NiFe2(PO4)3 (R-3c, #167) was studied in HSE06 hybrid DFT, where its theoretical E_gap equals 0.00 eV.
Cr2GeS4 (Fd-3m, #227) was studied in HSE06 hybrid DFT, where its theoretical E_gap equals 0.11 eV.